Formula  Method  Remark  Point-defect segregation energy from bulk RhAl (negative if exothermic) [eV]
transport of a substitutional Cl atom with an accompanying vacancy on the Al sublattice along the Σ3 (112)[11̄0] symmetric tilt grain boundary of CsCl-prototype RhAl  DFT-PBEsol  not checked against measurements  -1.13